Q: What does HSE06 on r2SCAN geometries give for an In atom (bonded to 5 O at 2.07 to 2.24 Å) in low-density amorphous structure of InGaZnO<sub>4</sub> at 5.53 grams per cubic centimetre (pristine, quenched model 7) (remark: such values missed their lab check, which had only other elements; a learned potential made the glass)?
A: The quadrupole coupling C_Q of ¹¹⁵In is 307 MHz.

Q: What does PBE0-D3(BJ)//ωB97X-D3(BJ) give for gaseous ZrF4(NCMe) (name: (acetonitrile)tetrafluorozirconium) (remark: not checked against measurements)?
A: The vertical ionization energy is 12.63 eV, the adiabatic ionization energy (the cation is rearranged) is 10.68 eV, the adiabatic electron affinity is 0.79 eV and the anion vertical detachment energy is 2.54 eV.

Q: What does PBEsol ΔSCF on r2SCAN+rVV10 geometries give for a surface Hf atom (bonded to 6 O, and to Cl of the adsorbate; 3.3 Å below the adsorbate-free surface's top heavy atom; one of 2 alike) beside intact adsorbed ZrCl4 on amorphous HfO<sub>2</sub> surface at a coverage of 6.7 OH per nm² (surface concentration Γ = 0.84 nm⁻²) (remark: its lab check passed, but had no case like this; one small patch, and a learned potential made the glass; a bond of the surface opens; less sure for a transition metal in a compound)?
A: The core-level Hf 4f7/2 binding-energy shift (relative to the substrate's own line) is 0.14 eV.

Q: What does r2SCAN ΔSCF on r2SCAN+rVV10 geometries give for a P atom (bonded to 4 Mo of the surface) of reacted PH3 (split into P (on Mo) and 3 × H (on Mo)) on Mo(110) (clean surface) (surface concentration Γ = 0.89 nm⁻²) (remark: its lab check passed, but had no case like this; other products may be lower)?
A: The core-level P 2p3/2 binding energy (from the Fermi level, calibrated to one measured line) is 127.97 eV.

Q: What does B3LYP-D4/C-PCM give for the aqueous cleavage of the Si-F bond of Si(OSiH3)2(OH)-F (a cluster model of fluorinated SiO2) by water (associative route in pure H₂O, 3 explicit waters in addition to the reactants) (remark: this method missed its lab check)?
A: The Gibbs energy rise at 25 °C (between the two points that set ωB97M-V's barrier) is 68.0 kJ/mol.

Q: What does HISS give for oxygen vacancy (V_O) close to the interface between amorphous ZrO<sub>2</sub> and amorphous Al<sub>2</sub>O<sub>3</sub> (1.8 Å into the amorphous ZrO2 from interface 1, total charge +1, reaction: H in the O vacancy → the vacancy + H on a nearby anion) (remark: one path at one site in one model; an end point may not be fully relaxed; the path dips below its start; not checked against measurements)?
A: The forward barrier is 3.38 eV.

Q: What does RPBE//rev-vdW-DF2 give for adsorbed H atom on CO-precovered Ir(111), CO precoverage 5.8 × 10¹⁴ cm⁻² (lateral cell area: 1.03 nm²) (remark: the same calculation in rev-vdW-DF2 missed its lab check on clean surfaces)?
A: The formation energy (against H2(g)) is -0.25 eV and the change in adsorption energy from the clean surface (positive if weaker) is 0.13 eV.

Task: estimate the DD-PBE0 result for fluorine substituting for oxygen in amorphous gallium zinc oxide with Ga:Zn = 1:1 (parent site O, CN = 4: Ga 1.91 Å, Zn 1.98 Å, Zn 2.00 Å, Zn 2.02 Å, Fermi level: CBM, references: ½F<sub>2</sub>, ½O<sub>2</sub>) (remark: a learned potential made the glass; not checked against measurements; one site in one model).
Answer: formation energy (charge +1) -0.10 eV and formation energy (charge -1) 0.37 eV